DD-r2SCAN run on silicon-I, Ge–vacancy pair, μ_tot(q = 0) = 0 μB, μ_tot(q = -1) = 1 μB, q = -1 in a metastable atomic configuration (remark: the spin is unsure; a lower electronic state was found; such barriers missed their lab check, and real ones can be far lower) finished: Marcus capture barrier (electron capture at charge 0) = 0.11 eV, Marcus capture barrier (hole capture at charge -1) = 0.37 eV